Computed values

crystal	space group	case	method	remark	result
Hf$_{3}$Co$_{2}$Zn$_{3}$	P31m	point defect Ni$_{\mathrm{Co}}$, 1 out of 6	MS1	doubtful: it includes the strain energy of another functional's geometry	energy of substitution -0.2 eV
Sc4In2O	I4/mmm	neutral Sc-on-In antisite, 35-atom cell, from the pure elements	MS-PBEl	doubtful: it includes the strain energy of another functional's geometry	formation energy 2.9 eV
SrZnGa	P63/mmc	(11-20) surface, 9.1 Å film	r2SCAN+SOC	doubtful	average DOS within approximately ±0.2 eV of the Fermi level 0.895 states/eV per atom
CaZn$_{2}$GaAl	I$\bar{4}$m2	-	PET-OMat-S (machine-learned potential)	-	elastic modulus C$_{44}$ 35.36 GPa; Poisson's ratio (Hill) 0.304; longitudinal sound speed in the polycrystalline material 4.455 km/s; polycrystalline transverse sound velocity 2.362 km/s; elastic Debye temperature θ$_{D}$ 292.4 K
Zr4CrZn3	P4/mmm	(110) surface, 11.6 Å film	LDA	doubtful: it includes the strain energy of another functional's geometry	surface energy 2.2 J/m²
Tl$_{2}$HSI	P4mm	point defect As$_{\mathrm{S}}$, 1 out of 6	PBEsol	doubtful	net magnetic moment of the simulation cell (spin only) 0.333 Bohr magnetons; maximum local spin moment 0.056 Bohr magnetons
Sc$_{4}$PdGa$_{3}$(110) surface	P4/mmm	11.7 Å thick	r2SCAN+SOC	doubtful: it includes the strain energy of another functional's geometry	surface energy 1.3 J/m²
CsZnI$_{3}$(110) surface	C2/m	8.2 Å thick	PBEsol	-	calculated band gap 3.5 eV
Ir4Co	-	(0001) film, about 11 Å thick ({111} on the underlying cubic axes), with Ru for the outermost Ir	PBEsol+DMFT	-	largest persistent d-electron local moment in the paramagnet 0.669 Bohr magnetons; maximum equal-time d-shell moment 1.643 Bohr magnetons; m*/m$_{band}$ 1.476
Cu3GeO4	-	(010) film, about 11 Å thick (on the ordered crystal's own axes), with Se for the outermost O	HSE06	-	calculated band gap 0.0 eV
MoAl$_{4}$	Cm	point defect Bi$_{\mathrm{Mo}}$ (11-fold site), 1 out of 6	HSE06	-	energy of substitution 4.0 eV
Pt3Zn2	R-3m	-	PBEsol	-	average DOS within approximately ±0.2 eV of the Fermi level 0.525 states/eV per atom; isotropic shear modulus μ (Hill approximation) 66.07 GPa; modulus of elasticity (Hill average) 179.8 GPa; elastic modulus C$_{11}$ 310.2 GPa; elastic modulus C$_{12}$ 156.5 GPa; elastic modulus C$_{13}$ 166.6 GPa
Co$_{3}$NiAl$_{4}$	P4/mmm	point defect Cu$_{\mathrm{Co}}$ (site 2 of 2), 1 out of 12	PBEsol	doubtful	net magnetic moment of the simulation cell (spin only) 0.657 Bohr magnetons
Ca$_{4}$N$_{2}$BrI(11$\bar{2}$0) surface	R$\bar{3}$m	7.4 Å thick	HSE06	-	calculated lowest direct band-gap energy E$_{dir}$ 2.030 eV
SnSi$_{3}$C	Imm2	-	PBEsol	-	bulk modulus K 104 GPa
Nb$_{3}$Mo$_{5}$CN$_{7}$	Pm	point defect V$_{\mathrm{Mo}}^{×}$ (site 1 of 5), 32-atom supercell	PBEsol	-	average DOS within approximately ±0.4 eV of the Fermi level 0.400 states/eV per atom
Y$_{3}$ScAl$_{4}$	P4/mmm	point defect Sn$_{\mathrm{Al}}$ (8-fold site), 1 out of 16	r2SCAN	-	a 3.538 Å; cell length c 14.43 Å; doped-site bond distance d$_{avg}$, averaged over the 8 nearest neighbours 3.169 Å; relative change in mean atomic volume 1.105 %
FrVTe$_{2}$	C2/c	-	r2SCAN	-	mean atomic volume 43 A^3/atom
Hf$_{2}$Ti$_{4}$In$_{2}$C(101) surface	I4/mmm	14.7 Å thick	r2SCAN	-	electron work function 4.3 eV
Ca$_{2}$Ir$_{2}$Al$_{3}$	C2/m	point defect Ir$_{\mathrm{Al}}^{×}$ (next to 3 Al and 3 Ir), 28-atom supercell	PBEsol	-	average DOS within approximately ±0.4 eV of the Fermi level 0.519 states/eV per atom
double perovskite NaLa$_{2}$RuO$_{6}$	-	point defect Ba$_{\mathrm{La}}$, 1 out of 8	HSE06	not the ground state; doubtful	calculated largest gap near E$_{F}$ 1.111 eV
LaAuS$_{2}$	Pbcm	point defect As$_{\mathrm{S}}$ (5-fold site), 1 out of 16	PBEsol	-	calculated largest gap near E$_{F}$ 0.556 eV; calculated energy gap between occupied and unoccupied states 0.000 eV
CsSnFBr$_{2}$	P2$_{1}$/m	-	HSE06	-	shortest interatomic distance d$_{min}$ 2.038 Å
Ti$_{2}$ZnAl	P4/mmm	point defect Al$_{\mathrm{Zn}}^{×}$, 32-atom supercell	r2SCAN	-	average displacement of first-nearest-neighbor atoms away from the defect site 0.004 Å; maximum displacement of a host atom from its unrelaxed position 0.015 Å